{"compound": "interstitial Sc solute atom in hydrogen-containing amorphous silicon nitride (SiN:H, 20% H)", "system": "charge +1, mean over cells' lowest sites", "method": "r2SCAN", "remark": "this method missed its lab check; the glass is a bond-switching model; the guest binds to a flaw of the glass in some cells", "d_min(Sc–X), X = any neighbouring atom [angstrom]": 2.03}